At the LAK on r2SCAN geometries level, an O atom (bonded to 3 In and 1 Ga; 3.28 Å from the defect) at an O vacancy with one H 2.6 Å away (charge -1; as H on metal; the missing O was bonded to 2 In and 1 Ga; the metals nearest to the vacant site are In at 1.4 Å, In at 1.9 Å, Ga at 2.2 Å, In at 3.4 Å and In at 3.4 Å) in amorphous In-Ga-O with In:Ga = 2:1 (remark: such values missed their lab check; a learned potential made the glass; metals trap two of the electrons, and in HSE06 such forms are almost never as stable as charge +1) shows a quadrupole coupling C_Q of ¹⁷O of 2.39 MHz.

According to HSE06 on r2SCAN geometries, an O atom (bonded to 3 Ga and 1 Zn; to 2 Ga and 1 Zn without the defect; 2.67 Å from the defect) at an O vacancy with one H 2.2 Å away (charge -1; as H on metal; the missing O was bonded to 2 Ga and 1 Zn; the metals nearest to the vacant site are Ga at 1.2 Å, Zn at 1.9 Å, Ga at 2.4 Å, Ga at 2.7 Å and Zn at 3.1 Å) in amorphous Ga-Zn-O with Ga:Zn = 2:1 (remark: such values missed their lab check; a learned potential made the glass; metals trap two of the electrons) has a quadrupole coupling C_Q of ¹⁷O of 2.49 MHz.